According to r2SCAN+rVV10, monoclinic AgTe₂Y (Cm) has a V/N of 30.6 Å3/atom.
At the r2SCANh level, trigonal Ag₁₈Al₉BiIn₈O₃₆ (P3̄m1) shows a V/N of 12.9 Å3/atom.
At the r2SCAN meta-GGA level, cubic ErO₆Pr₃ (Ia3̄) shows a V/N of 16.9 Å3/atom.
At the r2SCAN+D4 level, rhombohedral Bi₄LiPt₂ (R3̄m) shows a V/N of 24.7 Å3/atom.
According to r2SCAN meta-GGA, ZnTeO4 (P2/c) has a V/N of 11.1 Å3/atom.
At the r2SCAN meta-GGA level, Ti5In (Cmmm) shows a V/N of 18.0 Å3/atom.
According to r2SCAN meta-GGA, tetragonal Li₃PS₄ (lithium thiophosphate) (I4̄2m) has a V/N of 19.6 Å3/atom.
According to HSE06 hybrid DFT, monoclinic Cu₂Ga₂STe₃ (C2) has a V/N of 25.2 Å3/atom.
According to r2SCAN meta-GGA, orthorhombic PSbSnZn (I2₁2₁2₁) has a V/N of 26.8 Å3/atom.
According to r2SCAN meta-GGA, hexagonal C₂PbTi₃ (P6₃/mmc) has a V/N of 13.7 Å3/atom.
According to r2SCAN meta-GGA, tetragonal Sc₄Se₃Si (I4/mmm) has a V/N of 20.4 Å3/atom.
At the r2SCAN+rVV10 level, tetragonal GeSSc₂ (I4₁/amd) shows a V/N of 19.2 Å3/atom.
At the r2SCAN meta-GGA level, triclinic CuO₄₈Pb₁₅Zr₁₆ (P1) shows a V/N of 14.6 Å3/atom.
According to r2SCAN+rVV10, orthorhombic Ag₁₆S₁₆Sn₇TcTe₈ (Fmm2) has a V/N of 26.4 Å3/atom.
According to r2SCAN meta-GGA, triclinic CdCs₃Eu₄Mo₈O₃₂ (P1) has a V/N of 16.3 Å3/atom.
At the r2SCAN meta-GGA level, tetragonal Ag₈Al₄Th (I4/mmm) shows a V/N of 18.5 Å3/atom.